Simulation summary

ZrO₂ (Pca2₁), biaxial strain -2% in the (111) film plane, domain-wall-free switching through Pbcm with oxygen anions penetrating the cation planes by DFT-LDA (remark: not checked against measurements) → polarisation switching barrier 115.5 meV per formula unit, switched charge density along c divided by two (P_s) 64.1 μC cm⁻²
adsorbate-free Rh(111), Cl atom (in Cl3Ti; bonded to Ti) of the adsorbed product of the step TiCl4 → TiCl3* + Cl*, 1.01 nm⁻² coverage by r²SCAN+rVV10 (remark: the product may have lower forms) → bonded Cl–Ti distance 2.22 Å, Δz above the uppermost heavy atom of the adsorbate-free surface 3.6 Å
threefold-coordinated Ge atom with one dangling bond and three O neighbours, near the interface between GeO₂ and Ge(001), 3.7 Å into the amorphous GeO2 from interface 2, total charge 0, reaction: Ge-H + H′2 → Ge-H′ + HH′ by r2SCAN meta-GGA (remark: one path at one site in one model; not checked against measurements) → ΔE‡ (forward) 3.16 eV
H(ads) on Ir(211) predosed with O to 3.7 atoms per nm², surface cell area 1.09 nm² by RPBE//rev-vdW-DF2 (remark: the same calculation in rev-vdW-DF2 missed its lab check on clean surfaces) → formation energy referenced to gas-phase H₂ -0.37 eV, adsorption energy relative to that on the clean surface (positive = destabilized) 0.28 eV
amorphous SiO₂ with 4.1 Si-CH₃ groups/nm², surface O atom (bonded to Si, and to O of the adsorbate; 1.5 Å below the adsorbate-free surface's top heavy atom) beside adsorbed atomic O, 0.69 nm⁻² coverage by PBEsol ΔSCF on r²SCAN+rVV10 geometries (remark: its lab check passed, but had no case like this; one small patch, and a learned potential made the glass; at best metastable, as a reacted form is lower; a bond of the surface opens; less sure, as electrons probably drifted into a level that the hole pulls down) → O 1s core ionization energy (relative to the vacuum level of the surface with no adsorbate, calibrated using one experimental peak) 538.07 eV, O 1s chemical shift referenced to the substrate's own O 1s line 0.76 eV
amorphous In-Ga-O with In:Ga = 1:5, O atom (bonded to 1 In and 2 Ga; 2.54 Å from the defect) at interstitial H (charge -1; as H on metal; nearest metals Ga at 1.6 Å, In at 2.5 Å, Ga at 3.0 Å, Ga at 3.2 Å and Ga at 3.5 Å) by r2SCAN meta-GGA (remark: such values missed their lab check; a learned potential made the glass; usually not the lowest form at this charge) → electric quadrupole coupling constant C_Q of the O-17 nucleus 5.20 MHz, asymmetry parameter of the nuclear quadrupole interaction 0.22
α-Si₃N₄ (space group P31c), Cr_Si center, at the 6c position, 4 × N at ⟨d⟩ = 1.74 Å, Δμ = 0 for every species exchanged, relative to its elemental phase by r²SCAN with HSE06 band edges (remark: not checked against measurements) → formation energy with the Fermi level at midgap 2.54 eV, stable charge state q at midgap E_F 0.00 e
gas-phase dissociative ionization e⁻ + SnMeF3 → SnMeF2⁺ + F + 2 e⁻ by B2GP-PLYP-D3(BJ)//ωB97X-D3(BJ) (remark: not checked against measurements) → thermodynamic threshold energy at 0 K 13.18 eV
H-passivated Si(001)-(2×1), reaction PH3(g) + H* → PH2* + H2(g) (exchange with a surface group; the two bonds swap partners) at a surface Si atom, 2.36 nm² surface cell by transition-state theory on rev-vdW-DF2//r²SCAN+rVV10 (remark: not checked against measurements) → log rate (base 10, s⁻¹ per free site) with the gas at 1 Torr as the initial state, at 400 °C -10.9, log rate (base 10, s⁻¹ per free site) with the gas at 1 Torr as the initial state, at 600 °C -7.6, log rate (base 10, s⁻¹ per free site) with the gas at 1 Torr as the initial state, at 800 °C -5.6, log rate (base 10, s⁻¹ per free site) with the gas at 1 Torr as the initial state, at 1000 °C -4.1
wurtzite Al0.67Sc0.33N with Ge on 18.8% of the cation sites and compensating vacancies on 6.25% of the cation sites, stress-free, one quasi-random Al20Sc16Ge9N48 cell by DFT (PBEsol) (remark: the same calculation in r2SCAN+rVV10 missed its lab check) → k_t^2 21.2 %
monoclinic Pt₆Si₅ (space group P2₁/m) by optB88-vdW//rev-vdW-DF2 → enthalpy of formation at 298 K (harmonic approximation) -0.601 eV/atom
Co(0001) with 1.2×10¹⁴ cm⁻² Br adsorbed on the terrace, etch step *Co + *Br → CoBr(g) (the Co is an adatom, and takes Br from the terrace), 0.84 nm² surface cell by rev-vdW-DF2//r²SCAN+rVV10 (remark: not checked against measurements; the open-shell product is less sure; the product is barely a minimum) → desorption energy of the volatile product 3.72 eV
transition state of the gas-phase protolysis Mo(CH2CHCH2)Cp(CO)2 + HI → Mo(CH2CHCH2)I(CO)2 + CpH, on the singlet surface by ωB97X-D3(BJ) → imag. freq. (abs. value) 224 1/cm, d(Mo–H) of the additional bond between the reactants 2.12 Å, order of the additional molybdenum-hydrogen bond between the two reacting species from Mayer analysis 0.17, Hirshfeld charge of the first reactant fragment 0.49 e
Be-doped wurtzite Zn₀.₆₇Mg₀.₃₃O with Be on 16.7% of cation sites, zero pressure, single Zn₂₄Mg₁₆Be₈O₄₈ SQS realization, uniform (no nucleation or domain walls) switching through the layered hexagonal structure by r²SCAN+rVV10 → transition-state cell volume normalised by the number of cation sites 20.90 Å^3, c/a ratio at the transition state 1.344, calculated band gap (at the transition state) 2.43 eV
aqueous cleavage of the Si-O bond of Si(OSi(OH)3)F2-OSi(OH)3 (a cluster model of SiO2) by water, 3 additional explicit water molecules, pure water, associative mechanism by r²SCAN-D4/SMD//B3LYP-D4 (remark: this method missed its lab check) → ΔG‡(25 °C, largest rise from reactants or any earlier minimum) 36.8 kJ mol⁻¹, per-bond log10 TST rate (rate in s⁻¹) in water alone at T = 25 °C 6.3
the reaction Ta(NH3)I4* → TaI4* + NH3* on N-terminated ε-TaN(10-11) by rev-vdW-DF2 (remark: this method puts whole depositions too far uphill) → ΔE_r (each adsorbed species calculated separately) -0.55 eV